Computed values

[ωB97X-D3(BJ)] gaseous AlMeBr⁺, singlet, cation of: bromo(methyl)aluminium: energy of zero-point vibrations = 1.015 eV, lowest harmonic vibrational wavenumber = 128 1/cm, largest harmonic wavenumber = 3159 1/cm
[HSE06] Si-I, N_Si center, spin magnetic moments of 0 and 1 μB in charge states +1 and 0, respectively (remark: such energies were too low in their lab check): E_em^vert (e⁻ capture, initial q = +1) = 0.39 eV, optical ionization energy (vertical) for electron detrapping from charge 0 = 1.13 eV, vertical optical ionization energy, hole to the valence band, initial charge state +1 = 0.75 eV
[a collision-limit estimate on r2SCAN-D4//PBE0-D3(BJ)] gas-phase reaction Zr(NMe2)3(acac) → Zr(NMe2)3 + acac, acac: acetylacetonato (remark: not checked against measurements): log10(k∞,max/s⁻¹) at 200 °C = -32.9, log10(k∞,max/s⁻¹) at 300 °C = -23.5, log10(k∞,max/s⁻¹) at 400 °C = -16.9
[optB88-vdW//rev-vdW-DF2] reaction 3 Rh(acac)3(g) + 4 SiH3N(CH3)2(g) → Rh3Si4(s) + 4 CH3NCH2(g) + 9 CH3CCH(g) + 63/8 CH2CO(g) + 9/4 CO2(g) + 8 H2(g) + 45/8 H2O(g), acac: acetylacetonate (remark: this method missed its lab check, putting depositions too far uphill): electronic contribution to the reaction energy = 29.37 eV, ΔG at 200 °C with each gas at 1 bar = 4.05 eV, ΔG at 300 °C with each gas at 1 bar = -0.59 eV, ΔG at 400 °C with each gas at 1 bar = -5.20 eV
[PBEsol + non-self-consistent spin-orbit coupling on rescaled r2SCAN geometries] PtAl (P213), freestanding nanowire (growth direction [111], diameter 0.59 nm), 16-atom Al8Pt8 repeat unit (remark: partly reconstructed from the ideal cut): electronic density of states at the Fermi energy, N(E_F) = 0.515 states/(eV atom)
[r2SCAN] In-Ga-Zn oxide (amorphous, 2:2:1 metal atomic ratio), In atom (bonded to 6 O; 2.63 Å from the defect) at interstitial H (charge -1; as a hydroxyl; nearest metals In at 2.6 Å, In at 2.8 Å, In at 2.9 Å, Ga at 3.0 Å and In at 3.1 Å) (remark: such values missed their lab check, which had only other elements; a learned potential made the glass; the structure isn't a minimum in HSE06; metals trap two of the electrons, and in HSE06 such forms are almost never as stable as charge +1; includes a lasting rearrangement of the glass): indium-115 quadrupolar coupling C_Q = 227 MHz, EFG asymmetry parameter η = 0.29
[transition-state theory on optB88-vdW//r2SCAN+rVV10] amorphous HfO2 with 6.7 OH per nm², reaction HfCl4 → HfCl3* + Cl* at a full inhibitor layer of ethanol (bound by EtOH + OH* → C2H5O* + H2O; 5.9 per nm²), less one molecule per cell,, 1.19 nm² cell, gas at 10 Pa (remark: not checked against measurements; one patch of a glass that a learned potential made; the top may be a constrained point on the way into the layer; with estimated vibrations): log10 of the first-order rate constant for reaction of the adsorbed species, in s⁻¹, at 250 °C = 10.4
[PBEsol + a Boltzmann-Landauer line model] polycrystalline fcc silver wire with 1 nm of insulating liner, trench depth = 2 × width, 295 K, diffuse wall scattering, grains as long as the line is wide (remark: not checked against measurements; some of the line model's inputs missed their lab checks; the grain boundaries' resistance may not be converged; the grain boundaries' resistance may depend on the cell): normalized line resistance R/L for a 8 nm trench width = 1560 Ω/μm, normalized line resistance R/L for a 10 nm trench width = 730 Ω/μm, normalized line resistance R/L for a 15 nm trench width = 201 Ω/μm, normalized line resistance R/L for a 20 nm trench width = 84.6 Ω/μm, normalized line resistance R/L for a 50 nm trench width = 6.76 Ω/μm, normalized line resistance R/L for a 12 nm trench width = 403 Ω/μm
[harmonic transition-state theory on r2SCAN+rVV10//rev-vdW-DF2] the reaction AlH3(N(CH3)3)* → AlH2(N(CH3)3)* + H* on Al-terminated θ-CuAl2(001) precovered with 8.2 Cl per nm², 1.46 nm² cell (remark: the same calculation in rev-vdW-DF2 missed its lab check on clean surfaces' barriers; the saddle has no imaginary mode on a rigid slab; the surface itself rearranges; the layer rearranges into a higher form than its reference, and a lower one may exist; any barrier to entering the layer is left out; may be too fast, as any rise to the separated fragments isn't counted): log₁₀ of the reaction probability per gas-surface collision at 300 °C, without blocking by the layer = 0.0
[r2SCAN+rVV10] Pca2₁ ZrO2 with 3.12% Sr on cation sites, compensated by vacancies on 1.56% of O sites, (001) layer, 0% biaxial strain, one quasi-random Zr31SrO63 structure, lowest polarization-inversion path found with no constraint on the path, 32 formula units: V_TS per cation = 34.23 Å3, calculated E_gap (at the transition state) = 4.07 eV
[r2SCAN + Boltzmann transport] fluorite CoSi2(110) with 8.3 O atoms per nm², deposited at random and annealed, sample-averaged (N = 2), 120 Å² surface area per cell (remark: this method missed its lab check on pure metals; the bare face reconstructs in this cell): diffusivity of surface scattering, 1 - p (0 if perfectly specular) = 0.818, current-direction-averaged slope of film resistivity versus inverse thickness per surface, thick-film limit = 14.19 μΩ cm nm, (ρ − ρ_bulk)·d per surface of a thick film, current parallel to [1-10] = 15.43 μΩ cm nm, (ρ − ρ_bulk)·d per surface of a thick film, current parallel to [001] = 12.94 μΩ cm nm
[DD-PBE0 on r2SCAN+rVV10 geometries] anatase-phase TiO2 with 1 Sc substituted for Ti and 1 Li inserted interstitially in a cell of 8 formula units, lowest-energy config. found, stress σ = 0, s.g. P1 (remark: not checked against measurements; functionals give different space groups): calculated E_gap = 3.27 eV
[r2SCAN+rVV10] one Ti atom on free-standing monolayer 1T-PtSe2 with two Se vacancies, one in each face and as close as they can be, where it lands, in a periodic sheet of 46 atoms: highest occupied molecular orbital (HOMO) energy with respect to the vacuum on the atom's side of the sheet = -5.40 eV, LUMO energy referenced to vacuum at the atom-bearing face = -4.40 eV
[r2SCAN+rVV10//rev-vdW-DF2] solid Mo(iPr-amd)(C5Me5)(CO)2, crystalline molecular solid, Pnma symmetry, primitive-cell Z = 4 (remark: the same calculation in rev-vdW-DF2 missed its lab check on differences between like compounds): sublimation energy excluding zero-point and thermal contributions = 133.0 kJ/mol, latent heat of sublimation at 298 K, estimated by subtracting 2RT from the static energy = 128.1 kJ/mol
[ωB97X-D3(BJ)] transition structure for the gas-phase addition of H2O to the OSiH2OSiH2OSiH2 ring to form HOSiH2OSiH2OSiH2OH, singlet path; second reactant: a molecular model of a siloxane ring of three Si; surface modeled: silica: length of the forming Si–O bond = 1.86 Å, Mayer bond order of the forming Si-O bond = 0.79
[HSE06 on r2SCAN geometries] amorphous In-Ga-Zn oxide (In:Ga:Zn = 2:1:2), In atom (neighbours O at 1.97, 2.04, 2.13 and 2.17 Å; nearest metal In at 3.16 Å; 2.5 Å from the defect) at an O vacancy (charge +1; the missing O was bonded to 1 In and 3 Zn; nearest metals Zn at 1.6 Å, Zn at 1.9 Å, In at 2.5 Å, Zn at 3.2 Å and Zn at 3.5 Å) (remark: a learned potential made the glass; this form is never the stable one in HSE06): s-projected atomic spin population (PAW sphere) = 0.007 electrons, p-orbital spin population in the atom's PAW sphere = 0.009 electrons, net spin of d character in the atom's projector augmented-wave sphere = 0.005 electrons
[r2SCAN on HSE06 geometries] InGaZnO4 (P2/m), P_O center, Ga and Zn ordered in rows, charge +2, spin 1/2, on the O site with 2 Ga and 2 Zn at a mean 2.03 Å, about C1 symmetry, nucleus: P with 1 O at 1.61 Å, 1 Zn at 2.30 Å and 2 Ga at 2.32 Å, part of the defect and with the most spin (remark: this charge is never the stable one; the isotropic part lacks core polarization): isotropic ³¹P hyperfine coupling constant = 194 MHz, axial hyperfine parameter b of phosphorus-31 (with A∥ = a + 2b) = 198 MHz
[ωB97M-V//ωB97X-D3(BJ)] pre-reaction complex of the gas-phase reaction SiCl3(CH2CH2CH3) + SiF(OH)(OSiH3)2 → SiCl2(CH2CH2CH3)(OSiF(OSiH3)2) + HCl, singlet; second reactant: a molecular model of a silanol beside a fluoride; surface modeled: silica (remark: not checked against measurements): enthalpy minus the summed enthalpies of the isolated reactants, all at 298 K = -26.3 kJ/mol
[r2SCAN] RuAl (Pm-3m), freestanding (100) thin film (t = 0.75 nm), 5 atomic layers, Al-terminated on both sides, ordered F adlayer of 5.6 atoms/nm² on the top surface, T = 300 K, transport along [010] (remark: not checked against measurements): ballistic conductance per unit width at E − E_F = -0.2 eV = 8.26 G₀/nm, ballistic conductance per unit width at E − E_F = -0.1 eV = 7.40 G₀/nm, ballistic conductance per unit width at E − E_F = +0.1 eV = 5.08 G₀/nm, ballistic conductance per unit width at E − E_F = +0.2 eV = 5.33 G₀/nm
[HSE06 on r2SCAN+rVV10 geometries] Gd substituting for Hf at the 180° domain wall on (010) in ferroelectric orthorhombic (Pca2_1) HfO2, defect of charge -1 at (0, 0, 0) in paraelectric parent coordinates, one per 53 Å² of Pbca-like wall, tetragonal pattern inverted, polar layers unshifted (remark: not checked against measurements; uncorrected for its images' field, which can attract the wall): trapping energy of the defect at the domain wall, positive if attractive = 0.054 eV, magnitude of the energy change of the defect from one domain to the other = 0.001 eV
[r2SCAN on r2SCAN+rVV10 geometries] Y substituting for Hf paired with an O vacancy at the 180° domain wall on (100) in polar orthorhombic (Pca2₁) HfO2, tetragonal mode preserved across the wall, polar layers in registry, q = +1, defect pair at (0, 0, 0) and (0.25, -0.25, -0.25) in the nonpolar parent cell, 3-fold coordinated O site, one pair per 51 Å² of wall (remark: not checked against measurements; the wall slides freely from some places; the fixed cell favours places midway through a step; the wall is held partway through a step, so it depends on the defects' spacing; uncorrected for its images' field, which can attract the wall): trapping energy of the defect at the domain wall, positive if attractive = 0.420 eV
[r2SCAN] α-SnO (P4/nmm), interstitial H, charge +1 (remark: such values missed their lab check): initial-state O 1s core-level binding energy shift relative to the pristine crystal for an atom 1.0 Å from the defect center = 0.98 eV, initial-state chemical shift of the O 1s binding energy with respect to the defect-free host, averaged over 2 atoms located 2.7 Å from the center of the defect = 0.10 eV, initial-state O 1s core-level binding energy shift relative to the pristine crystal for an atom 3.0 Å from the defect center = 0.26 eV, initial-state O 1s core-level binding-energy shift relative to the perfect crystal (single atom 3.7 Å from the defect center, lower value of the 2 inequivalent sites at that distance) = 0.13 eV, mean O 1s BE shift vs. defect-free bulk in the initial-state approximation (2 atoms 3.7 Å from the defect centre, higher-valued of 2 groups at this distance) = 0.30 eV, initial-state O 1s core-level binding energy shift relative to the pristine crystal for an atom 4.0 Å from the defect center = 0.17 eV
[transition-state theory on HSE06-D3(BJ)//r2SCAN+rVV10] a-Al2O3 with a surface OH coverage of 7.2 per nm², reaction O-H* + Mo(PhEt)2 → O-Mo(PhEt)(PhEt·H)* (Mo(PhEt)2 = bis(ethylbenzene)molybdenum) at a full inhibitor layer of butylphosphonic acid (bound by BuPO3H2 + OH* → PC4H10O3* + H2O; 5.4 per nm²), less one molecule per cell,, 1.11 nm² supercell, gas pressure 10 Pa (remark: not checked against measurements; crowded by its periodic images; from a constrained structure, not a true saddle; one patch of a glass that a learned potential made; the reference layer relaxed to a lower form; the slab has a lower form; with estimated vibrations): log10 of the first-order rate constant for reaction of the adsorbed species, in s⁻¹, at 250 °C = -73.0
[RPBE//rev-vdW-DF2] CHCHCHC/Ru(0001) adsorption system (remark: the same calculation in rev-vdW-DF2 missed its lab check): formation energy relative to CH4(g) and H2(g) = 4.56 eV
[ωB97M-V//ωB97X-D3(BJ)] gaseous TiCl3(NEt2), name: trichloro(diethylamido)titanium (remark: not checked against measurements): IP_vert = 9.24 eV, EA (vertical) = 1.70 eV, electron affinity (adiabatic) = 2.31 eV, vertical detachment energy (VDE) of the anion = 2.72 eV
[HSE06-D3(BJ)//r2SCAN+rVV10] H/Si0.5Ge0.5(100)-(2×1) at a coverage of one H on each dimer atom, etch step (*Ge)(*Si)Si(OH)2 + H2O(g) → (*Ge)Si(OH)3 + *SiH (H2O breaking the Si-Si back bond; once the site has reacted with 1 H2O), at the Si that starts bonded to O at 1.64, O at 1.65, Si at 2.36 and Ge at 2.41 Å, whose 2.36 Å bond breaks, 1.22 nm² cell (remark: not checked against measurements; one random arrangement of the alloy): E_ads of the reactant (negative if bound) = -0.46 eV, product energy relative to the separated reactants = -0.79 eV
[rev-vdW-DF2] Al(N(CH3)2)3F on Al/Rh-terminated RhAl(110): nearest-neighbour Al_ads–Rh_surf distance = 3.11 Å, minimum Al-Al bond length between adsorbate and surface = 3.11 Å, nearest-neighbour N_ads–Rh_surf distance = 2.34 Å, nearest-neighbour N_ads–Al_surf distance = 2.06 Å, longest aluminum-nitrogen bond length in the adsorbate = 1.94 Å, longest carbon-nitrogen bond length in the adsorbate = 1.49 Å
[HSE06 on r2SCAN+rVV10 geometries] cation-anion co-doped m-ZrO2 (P21/c), Gd on 6.25% of cation sites, F on 3.12% of anion sites, zero stress, one Zr30Gd2O62F2 special quasirandom structure (SQS) (remark: not checked against measurements): total energy difference with respect to the polar Pca2_1 polymorph = -50.7 meV per formula unit
[ωB97M-V//ωB97X-D3(BJ)] gas-phase ion-pair formation e⁻ + ScCl3(NHMe2) → ScCl2(NHMe2)⁺ + Cl⁻ + e⁻ (remark: not checked against measurements): 0 K thermochemical threshold energy = 7.75 eV
[optB88-vdW//rev-vdW-DF2] the reaction C2H4* → CH2CH* + H* on Ir(111) precovered with 3.9 C per nm², 1.03 nm² cell (remark: the same calculation in rev-vdW-DF2 missed its lab check on clean surfaces' barriers; the layer rearranges into a lower form than its reference; the search may have missed a lower arrangement of the layer): activation barrier for the back reaction starting from separately adsorbed products = 0.41 eV
[RPBE on r2SCAN geometries] substitutional ruthenium on an tungsten site in a-W36Si14N50, site-averaged (remark: not checked against measurements; a learned potential made the glass; the glass settled further at some sites): substitution energy with bulk Ru and bulk W as reference states = 0.04 eV
[ωB97M-V//ωB97X-D3(BJ)] dissociative electron capture by gaseous HCOCl to give CHCl⁻ and atomic oxygen (remark: not checked against measurements): 0 K thermochemical threshold energy = 6.56 eV